Q: What does r²SCAN give for a 2D form of Ga₄TeSeS₂ (remark: doubtful)?
A: The ionization energy is 5.4 eV.

Task: estimate the HSE06@PBE result for the (11-20) surface of ZnSiN2 (R-3m) (8.5 Å film).
Answer: ionization energy 6.2 eV

Task: estimate the HSE result for the (100) surface of InGa4As5 (I-4) (9.1 Å film).
Answer: ionization energy 5.3 eV

Q: What does PBE+D3(BJ) give for the (111) surface of antifluorite Rb2Se (Fm-3m) (18.4 Å film)?
A: The ionization energy is 3.0 eV.

Q: What does GGA-PBEsol give for the (11-20) surface of ZnGeN2 (R3m) (4.8 Å film)?
A: The ionization energy is 5.7 eV.

Q: What does HSE give for the (001) surface of stishovite (silicon dioxide) (P4<sub>2</sub>/mnm) (9.4 Å film)?
A: The ionization energy is 7.9 eV.
As measured, SiO2 (amorphous) has an ionisation energy of 9.4 eV.

Q: What does GGA-PBEsol give for the (110) surface of tetragonal Mg<sub>4</sub>ZnO<sub>5</sub> (I4/mmm) (6.3 Å film)?
A: The ionization energy is 4.9 eV.

Q: What does MS2 give for the (11-20) surface of trigonal yttrium scandate (P3m1) (7.1 Å film)?
A: The ionization energy is 4.6 eV.